DFT results

Crystal	Space group	System	Functional	Mean electron mass [electron masses]
Sn3HfO8	P-42m	pressurized to 2 GPa	r²SCAN	0.26
Sc2YN3	Cmcm	under uniaxial strain of -2.25% in the [010] direction, other dimensions fixed	r²SCAN	0.39